Calculated properties

a-Si₃N₄ surface bearing 4.3 NH₂ groups and 4.3 NH groups per nm², tetrakis(dimethylamido)hafnium adsorbed on a full inhibitor layer of benzotriazole (bound by benzotriazole + NH2* → C6H4N3* + NH3; 3.4 per nm²), less one molecule per cell,, 1.16 nm² cell | transition-state theory on rev-vdW-DF2//r2SCAN+rVV10 (remark: not checked against measurements; one patch of a glass that a learned potential made; the slab has a lower form; with estimated vibrations) | Arrhenius E_des for intact molecular desorption at 250 °C: 0.77 eV | log10(k_des/s⁻¹) for molecular desorption at 150 °C: 9.9 | log10(k_des/s⁻¹) for molecular desorption at 250 °C: 11.7 | log10(k_des/s⁻¹) for molecular desorption at 350 °C: 12.8